Computed values

CaGa2SiN4 (I-42m) | SevenNet-l3i5 (machine-learned potential) | ΔE_f -0.80 eV atom⁻¹